Simulation summary

| Formula | Case | Functional | Remark | Bader charge on the reacting Cu atom in the transition state [e] | Bader charge on the reacting C atom in the transition state [e] | Bader charge on the reacting H atom in the transition state [e] |
|---|---|---|---|---|---|---|
| Cu(111) (clean surface) | reaction HfCp(NMe2)3 → C11H22HfN3* + H* (by C-H scission; HfCp(NMe2)3 = (cyclopentadienyl)tris(dimethylamido)hafnium) at a full inhibitor layer of 1,3-dimethylimidazol-2-ylidene (bound by IMe → C5H7N2* + ½ H2; 3.4 per nm²), less one molecule per cell,, 1.48 nm² cell | r²SCAN+rVV10 | an unconfirmed saddle; the inhibitors move aside, over an unknown barrier | -0.02 | 0.49 | -0.26 |